Simulation summary

According to optB88-vdW//rev-vdW-DF2, N(CH3)2* + HCOOH* → HN(CH3)2* + HCOO* on Mo(111) (remark: not checked against measurements) has a ΔE of reaction with adsorbates at infinite separation of -0.50 eV.
According to HSE06-D3(BJ)//r²SCAN+rVV10, the reaction I* + H* → HI(g) (recombinative desorption) at neighbouring atoms of two dimers in one row (Si-I and Si-H) on clean Si(001)-(2×1) apart from the reaction site (2.36 nm² slab cell) (remark: not checked against measurements; a bare dimer is flat rather than buckled in some state; the reference surface relaxed to a lower form) has an overall reaction energy, products separated of 2.88 eV.
According to rev-vdW-DF2//r²SCAN+rVV10, the reaction O-H* + Hf(MeCp)2Me(OMe) → O-Hf(MeCp)2(OMe)* + CH4 (Hf(MeCp)2Me(OMe) = methoxo(methyl)bis(methylcyclopentadienyl)hafnium) at a full inhibitor layer of butanethiol (bound by BuSH + OH* → C4H9S* + H2O; 3.3 per nm²) on a-HfO2 slab with 6.7 surface OH per nm² (lateral cell area: 1.19 nm²) (remark: not checked against measurements; a surface atom is drawn up, over an unknown barrier; one patch of a glass that a learned potential made; the separated products may be too high) has a reaction energy to the fully separated products, referenced to the separated reactants of -0.29 eV.
According to optB88-vdW//rev-vdW-DF2, the reaction Ti(N(CH3)2)2Cl* + AlH(CH3)2Cl* → TiH(N(CH3)2)2Cl* + Al(CH3)2Cl* on Al-terminated γ-TiAl(110) (remark: this method puts whole depositions too far uphill; a bond is so stretched that an adsorbate may be little more than its pieces) has a ΔE of reaction with adsorbates at infinite separation of -0.43 eV.
At the r²SCAN+rVV10 level, the reaction HfCl4 → HfCl3* + Cl* at a full inhibitor layer of 1-hexyne (bound by BuCCH → C6H9* + ½ H2; 6.3 per nm²), less one molecule per cell, on bare Ru(0001) (1.57 nm² cell) (remark: not checked against measurements) shows a reaction energy from the separated reactants to the adsorbed products of 0.72 eV.
At the optB88-vdW//rev-vdW-DF2 level, the reaction CH3CH(CH3)NH2* → CH3CH(CH3)NH* + H* on Al-terminated θ-CuAl2(001) (remark: not checked against measurements) shows a ΔE of reaction with adsorbates at infinite separation of -0.47 eV.
According to r²SCAN+rVV10, the reaction [C2H5O]* + Mo(PhEt)2 → [C2H5O]Mo(PhEt)* + PhEt (Mo(PhEt)2 = bis(ethylbenzene)molybdenum) at a full inhibitor layer of ethanol (bound by EtOH → C2H5O* + ½ H2; 6.7 per nm²), less one molecule per cell, on bare TiN(100) surface (lateral cell area: 1.78 nm²) (remark: not checked against measurements) has a reaction energy from the separated reactants to the adsorbed products of 1.00 eV.
According to ωB97M-V//r²SCAN+rVV10, the reaction [C4H10N]H* + HfCp(NMe2)3 → [C4H10N]Hf(C5H5)(NMe2)2* + HNMe2 (HfCp(NMe2)3 = (cyclopentadienyl)tris(dimethylamido)hafnium) at a full inhibitor layer of butylamine (bound by BuNH2 → C4H11N*; 1.7 per nm²) on non-crystalline Si3N4 with 4.3 surface NH2 and 4.3 surface NH per square nanometer (lateral cell area: 1.16 nm²) (remark: not checked against measurements; a product has no bond to the surface, and might desorb; its edge-sharing tetrahedra may be unusually reactive; one patch of a glass that a learned potential made; other bonds change too; the slab has a lower form) has a reaction energy from the separated reactants to the adsorbed products of -0.96 eV and a reaction energy to the fully separated products, referenced to the separated reactants of -0.47 eV.
At the rev-vdW-DF2 level, the reaction Ti(CH3CH(CH3)O)4* + H* → Ti(CH3CH(CH3)O)3* + CH3CH(CH3)OH* on Si-terminated C49-TiSi2(021) (axes a < c < b) (remark: this method puts whole depositions too far uphill) shows a ΔE of reaction with adsorbates at infinite separation of 0.70 eV.
According to RPBE//r²SCAN+rVV10, the reaction SiH3* → SiH2* + H* (decomposition of an adsorbed fragment; the group's H moves to a surface Si atom that is three or more bonds from its site, and its Si atom bonds to a surface Ge atom that is two bonds from its site) at the two atoms of one dimer (Si-SiH3 and Si-H) on otherwise clean 2×1 surface of fully strained Si0.5Ge0.5(001) on Si, in-plane strain −2.0% (2.36 nm² slab cell) (remark: not checked against measurements; a state with two lone dangling bonds may have a lower, spin-polarized form; one random arrangement of the alloy; the reference surface relaxed to a lower form) has a reaction energy ΔE of 0.27 eV.
At the rev-vdW-DF2 level, loss of one H atom from adsorbed CH3C(CH2)CH3 to the surface, forming CH3C(CH)CH3* and H*, on Si-terminated TaSi2(10-12) (remark: not checked against measurements) shows a ΔE of reaction with adsorbates at infinite separation of -0.16 eV.
At the r²SCAN+rVV10 level, the reaction Mo(NtBu)2(NMe2)2 → Mo(NtBu)2(NMe2)* + NMe2* (Mo(NtBu)2(NMe2)2 = bis(tert-butylimido)bis(dimethylamido)molybdenum) at a full inhibitor layer of ethanol (bound by EtOH → C2H5O* + ½ H2; 6.7 per nm²) on clean W(110) (lateral cell area: 1.48 nm²) (remark: not checked against measurements; a product has no bond to the surface, and might desorb; the inhibitors move aside, over an unknown barrier) shows a reaction energy from the separated reactants to the adsorbed products of 1.39 eV.